First-principles data

| crystal | space group | theory | formation energy [eV per atom] |
|---|---|---|---|
| Pt63Ba | Fm-3m, no. 225 | DFT (r2SCAN) | 0.0 |